First-principles data

Within r2SCAN+rVV10 with HSE06 band edges, the copper(111)–Ca-ended calcium zirconate (010) interface is found to have an E_c − E_F at the interface of 2.23 eV.
Within r2SCAN+rVV10 with HSE06 band edges, Fm-3m Ni(110) on F-43m GaSb(110) (remark: this method failed a lab check: a barrier's change between two metals on one substrate) is found to have an E_c − E_F at the interface of 0.459 eV and an E_F − E_v at the interface of 0.155 eV.